Computed values

When YAu2 (space group I4/mmm) is calculated with r2SCAN+rVV10, the shear modulus G is 42.6 GPa and the Young's modulus of elasticity is 114 GPa.

When SrTi2O5 (space group C2, #5) is calculated with r²SCAN, the shear modulus G is 65 GPa and the Young's modulus of elasticity is 169 GPa.

We ran r²SCAN on Zr4AgN2 (space group Cmcm, #63) and found that its shear modulus G is 91 GPa and its Young's modulus of elasticity is 233 GPa.

When CrVO4-type indium vanadate is calculated with r²SCAN, the shear modulus G is 45 GPa and the Young's modulus of elasticity is 116 GPa.

When RbMnO2 (space group P-1, #2) is calculated with r²SCAN, the shear modulus G is 21 GPa and the Young's modulus of elasticity is 55 GPa.

We ran r²SCAN on NaGaCl4 (sodium tetrachlorogallate) (space group P212121, #19) and found that its shear modulus G is 6 GPa and its Young's modulus of elasticity is 15 GPa.

When CoBe (space group Pm-3m, #221) is calculated with r²SCAN, the shear modulus G is 120 GPa and the Young's modulus of elasticity is 302 GPa.

When TmCuAgIn (space group F-43m, #216) is calculated with r²SCAN, the shear modulus G is 35 GPa and the Young's modulus of elasticity is 93 GPa.

When Mn5Ga2Si (space group Cmcm, #63) is calculated with r²SCAN, the shear modulus G is 70 GPa and the Young's modulus of elasticity is 169 GPa.

We ran r2SCAN+rVV10 on Sc3SnN2 (space group P63/mmc, #194) and found that its shear modulus G is 102 GPa and its Young's modulus of elasticity is 246 GPa.

When Ta24W7Pt (space group Fm-3m, #225) is calculated with r²SCAN, the shear modulus G is 65 GPa and the Young's modulus of elasticity is 178 GPa.

We ran r2SCAN+rVV10 on MoF3 (molybdenum trifluoride) (space group R-3c, #167) and found that its shear modulus G is 19 GPa and its Young's modulus of elasticity is 49 GPa.

We ran r²SCAN on Y11Mg9Cu4 (space group Cmmm, #65) and found that its shear modulus G is 22 GPa and its Young's modulus of elasticity is 58 GPa.

We ran r²SCAN on Mg2Pt3Si (space group R-3m, #166) and found that its shear modulus G is 73 GPa and its Young's modulus of elasticity is 192 GPa.

We ran r²SCAN on BaCa11(O2)6F12 (space group P1, #1) and found that its shear modulus G is 39 GPa and its Young's modulus of elasticity is 102 GPa.

We ran r2SCAN+rVV10 on In3S4 (space group R-3m, #166) and found that its shear modulus G is 21 GPa and its Young's modulus of elasticity is 55 GPa.

We ran r²SCAN on La8Hf15NbIr16 (space group P-4m2, #115) and found that its shear modulus G is 34 GPa and its Young's modulus of elasticity is 95 GPa.

We ran r²SCAN on LiBa2OsO6 (space group Fm-3m) and found that its shear modulus G is 46 GPa and its Young's modulus of elasticity is 118 GPa.

When Ho8Cr7O28(PO4) (space group I222, #23) is calculated with r2SCAN+U, the shear modulus G is 55 GPa and the Young's modulus of elasticity is 147 GPa.

We ran r2SCAN+rVV10 on CdIn2GeN4 (space group I-42m, #121) and found that its shear modulus G is 62 GPa and its Young's modulus of elasticity is 165 GPa.

We ran r²SCAN on ZnZr6N4 (space group Cmcm) and found that its shear modulus G is 110 GPa and its Young's modulus of elasticity is 277 GPa.

We ran r2SCAN+rVV10 on IrOsSb4C6O6F26 (space group P1, #1) and found that its shear modulus G is 6 GPa and its Young's modulus of elasticity is 15 GPa.

When CaMg2Bi2 (space group P-3m1, #164) is calculated with r2SCAN+rVV10, the shear modulus G is 27 GPa and the Young's modulus of elasticity is 66 GPa.

When CeCoAl (space group C2/m, #12) is calculated with r²SCAN, the shear modulus G is 47 GPa and the Young's modulus of elasticity is 120 GPa.